Simulation summary

| Formula | Case | Method | Remark | Transition-state energy (relative to the separated reactants) [eV] |
|---|---|---|---|---|
| amorphous HfO2 with 6.7 OH per nm² | reaction [C8H17S]* + Hf(NMe2)4 → NMe2* + [C8H17S]Hf(NMe2)3 (Hf(NMe2)4 = tetrakis(dimethylamido)hafnium) at a full inhibitor layer of 1-octanethiol (bound by OctSH + OH* → C8H17S* + H2O; 4.2 per nm²), less one molecule per cell,, 1.19 nm² cell | HSE06-D3(BJ)//r2SCAN+rVV10 | not checked against measurements; from a constrained structure, not a true saddle; one patch of a glass that a learned potential made; the products lie above the transition state | 0.00 |